{"formula": "NdNiO3", "sg": "Pnma", "xc": "DFT (r2SCAN)", "density [g/cm3]": 7.56, "E_compound − E_competing phases [meV atom⁻¹]": -68, "density of states at the Fermi level [per eV per atom]": 0.11}